DFT results

Compound; Case; Method; Remark; Resistance–area product (RA) [fΩ m²]; Average probability of electron reflection [%]; Area-normalized Landauer conductance [×10¹⁵ S/m²]
fcc Ir(111)/B/fcc Ir(111) junction with 12.1 B atoms per nm²; layers from bottom to top, close-packed rows in parallel, the two leads related by a twin; LAK + Landauer transport; "the same calculation in r2SCAN missed its lab check on sharp joins of pure metals; an idealized interface"; 1.07; 66.5; 0.6215